Computed values

At the r2SCAN meta-GGA level, Pd8SbSe2 (space group #12) shows a lattice constant a of 14.93 Å, a lattice constant b of 4.070 Å, a lattice constant c of 6.250 Å, a density of 10.47 g/cm³, a mean distance to the nearest neighbour of 2.583 Å and a β of the conventional cell of 109.1 °.
At the r²SCAN+D3(BJ)-ATM level, Ag3AsS4 (space group #121) shows a formation energy of -0.19 eV per atom.
At the r2SCAN meta-GGA level, the (0 0 1) surface plane of scandium rhodium arsenide ScRhAs (space group #62) (11.2 Å thick) shows a density of states within about 0.2 eV of the Fermi level of 0.706 states/eV per atom.
According to HSE06 hybrid DFT, a neutral Mn interstitial in CaMnOS (space group Cmc21) (32-atom cell) (remark: not the ground state) has a largest shift of a host atom of 1.367 Å.
According to HSEsol, a (100) surface slab of rubidium indium iodide RbIn4I5 (film thickness ~11 Å, {310}-oriented with respect to the parent cubic axes, Li in place of the outermost In) has a computed smallest direct gap of 2.539 eV.
According to r2SCAN meta-GGA, Sr2Mg3CdSb2Bi2 (space group Cm) has a formation energy of -0.78 eV per atom.
At the r2SCAN meta-GGA level, Cu substituting for Co in TiCo2Ga (space group Fm-3m) (1 in 16) shows a density of states within about 0.4 eV of the Fermi level of 0.376 states/eV per atom, a spin polarisation near the Fermi level of 55.77 %, a net spin moment of the cell of 10.03 μB and a largest spin moment on one atom of 1.052 μB.
According to DFT (PBEsol), the (0 0 1) surface plane of scandium gallium aluminum oxide ScGa2AlO6 (space group #15) (5.2 Å thick) has an ionization potential of 7.03 eV.
According to HSE06 hybrid DFT, a neutral Sr vacancy (next to 12 Rh and 6 Zn) in Sr2Rh5Zn5 (space group Pmmm) (24-atom cell) has a density of states within about 0.4 eV of the Fermi level of 0.370 states/eV per atom.
According to DFT (PBEsol), Mo substituting for Ti (site 1 of 7) in Ti7WC6N2 (space group #6) (sublattice concentration 1/14) has a substitution energy of 1.74 eV.
At the HSE06 hybrid DFT level, Zr substituting for Hf in Ti3HfCN3 (space group #221) (sublattice concentration 1/4) shows a density of states within about 0.4 eV of the Fermi level of 0.311 states/eV per atom.
At the HSE06 hybrid DFT level, the (1 1 0) surface plane of TaRhAl2 intermetallic (space group #123) (4.1 Å thick) shows a computed band gap of 0.00 eV.
At the r2SCAN meta-GGA level, a sheet of VPt2S4Te2 (space group C2/m) (1 layer) (remark: doubtful: it includes the strain energy of another functional's geometry) shows a formation energy of -0.47 eV per atom.
At the MS0 level, Sr substituting for Pb in plattnerite (PbO2) (sublattice concentration 1/8) shows a computed gap between filled and empty levels of 0.000 eV.
At the r2SCAN meta-GGA level, the (1 1 0) surface plane of scandium indium aluminum nitride Sc2InAlN4 (space group #99) (11.1 Å thick) shows an electron affinity of 2.87 eV.
At the BEEF-vdW level, Mn substituting for Cu (8-fold site) in copper iron antimonide CuFeSb (space group #160) (sublattice concentration 1/8) shows a density of states within about 0.4 eV of the Fermi level of 0.604 states/eV per atom, a spin polarisation near the Fermi level of -17.75 %, a net spin moment of the cell of 20.39 μB and a largest spin moment on one atom of 3.062 μB.
At the HSE12s level, the (1 0 0) surface plane of manganese palladium phosphide MnPdP (space group #129) (7.3 Å thick) shows a net magnetic moment of 1.29 μB per atom.
At the HSE06 hybrid DFT level, a neutral In vacancy in Y3Cu2In3 (space group P31m) (24-atom cell) shows a density of states within about 0.4 eV of the Fermi level of 0.533 states/eV per atom.
According to WC, Nb5MoSn2 intermetallic (space group #115) has a density of states within about 0.4 eV of the Fermi level of 1.044 states/eV per atom.
At the SOGGA level, Au8In intermetallic (space group #139) shows a computed band gap of 0.00 eV.
At the HSE12s level, the (1 0 0) surface plane of yttrium zinc rhodium germanide YZnRhGe2 (space group #119) (4.0 Å thick) shows a density of states within about 0.2 eV of the Fermi level of 0.339 states/eV per atom.
According to HISS, the (1 1 0) surface plane of Pd4Au5 intermetallic (space group #139) (12.0 Å thick) has a work function of 5.34 eV.
According to r²SCAN+SOC, the (1 1 0) surface plane of CaYPt2 intermetallic (space group #225) (7.3 Å thick) has a computed band gap of 0.00 eV.
At the r2SCAN meta-GGA level, a neutral Mg-site vacancy in SrMgPdZn intermetallic (space group #160) (32-site supercell) shows a density of states within about 0.4 eV of the Fermi level of 0.440 states/eV per atom.
According to DFT (PBEsol), Rh substituting for Ru in layered perovskite Sr2RuO4 (sublattice concentration 1/5) has a density of states within about 0.4 eV of the Fermi level of 0.451 states/eV per atom, a spin polarisation near the Fermi level of 1.03 %, a net spin moment of the cell of 1.822 μB and a largest spin moment on one atom of 0.234 μB.
At the r²SCAN+D3(BJ) level, a 2D sheet of NbGeTe4 (space group #36) (1-layer) shows a formation energy of -0.18 eV per atom.
At the r2SCAN meta-GGA level, the (11-20) surface plane of Rh3Cu intermetallic (space group #166) (8.0 Å thick) shows a work function of 4.38 eV.
According to HSE06 hybrid DFT, a neutral Tl-site vacancy in RbTlClBr (space group #123) (32-site supercell) has a computed widest gap near the Fermi level of 3.735 eV and a computed gap between filled and empty levels of 0.000 eV.
At the CHGNet 0.3.0+D3(BJ) (machine-learned potential) level, Ca2AsI(11-20) (space group #166) (8.7 Å thick) shows a surface energy of 0.75 J/m².
At the sX-LDA level, In2SSe2 (space group #109) shows a computed widest gap near the Fermi level of 1.944 eV and a computed gap between filled and empty levels of 1.944 eV.
According to PET-OMAD-S (machine-learned potential), InAlBSb3 (space group #44) has a volume of 26.6 Å³ per atom.
According to r²SCAN+D3(BJ), α-UO3(10-10) (space group #164) (9.8 Å thick) has an ionization potential of 7.56 eV.